Computed values

La-Ti-Ni compound LaTi₇Ni₄ (I4̄m2), middle pair by SevenNet-l3i5 (machine-learned potential) => pair interaction energy (negative = attractive) -0.086 eV